Simulation summary

Calculations on wurtzite Al₀.₆₇Sc₀.₃₃N co-doped with Ca (8.33% of cation sites) and Ti (8.33% of cation sites) (no applied stress, one SQS realization with cell contents Al₂₄Sc₁₆Ti₄Ca₄N₄₈) with LDA yield a longitudinal sound speed along c at open circuit of 7.72 km/s.